| Compound | System | Method | Remark | Nuclear quadrupole coupling constant C_Q of ¹⁷O [MHz] |
|---|---|---|---|---|
| a-InGaZnO₄ (cooling rate 3 K/ps) | O atom (bonded to 1 In, 1 Ga and 2 Zn at 1.87 to 2.18 Å), non-defective cell, melt-quench realization 1 | r2SCAN with semicore states | such values missed their lab check; a learned potential made the glass | -2.44 |